## beta-silicon carbide, lithium at the silicon position, defect charge -1, spin magnetic moment 2 μ_B
DFT-r2SCAN results
remark: rough, as its electronic state depends on the k-points
on-site force constant of Li along the softest direction: 4.4 eV/Å²
on-site IFC of Li (intermediate axis): 4.8 eV/Å²
maximum principal value of the onsite force-constant tensor Φ_ii of the lithium atom: 7.5 eV/Å²